DFT results

Ba5AgZn4 (P4/mmm); WC; N(E) within ~0.2 eV of EF: 0.763 states/eV per atom
ordered MoTe₀.₂₅S₁.₇₅ (R3m); rev-vdW-DF2; theoretical energy band gap: 0.87 eV
delafossite silver indium oxide, (112̄0) biaxial strain, ε = -1%; r²SCAN (remark: doubtful); hole eff. mass (directional harmonic avg.): 0.977 mₑ
TaIn₂O₄ (Imma); BEEF-vdW; N(E) within ~0.4 eV of EF: 0.182 states/eV per atom
MgSc₂SnO₆ (R3); MS-B86bl (remark: doubtful); hole eff. mass (directional harmonic avg.): 1.619 mₑ
BaLaMn2S5 (P4/mmm), -0.75% biaxial strain in the (001) plane; MACE-MPA-0 (machine-learned potential); E_strain: 1.232 meV atom⁻¹; average in-plane stress (σxx + σyy)/2 (tensile > 0): -1.126 GPa
VNbCN (C2/m), at p = 3 GPa; r²SCAN; longest center-to-vertex distance in the Nb coordination polyhedron: 2.211 angstrom; volume strain εV: -1.001 %
Y₆WO₁₂ (R3̄), uniaxial [0001] strain of +2%, laterally clamped; GGA-PBEsol; hole eff. mass (directional harmonic avg.): 2.163 mₑ; E_strain: 3.897 meV atom⁻¹; applied uniaxial stress (σ > 0 for tension): 4.900 GPa